Simulation summary

Compound; Symmetry; System; Functional; Shortest I–I distance [Å]; Shortest I–Cu distance [Å]; Shortest Cu–Cu distance [Å]
Cu; Fm-3m; randomly placed I atoms on Cu sites, 2.9 per 100 lattice sites; DFT-PBEsol; 3.09; 2.46; 2.30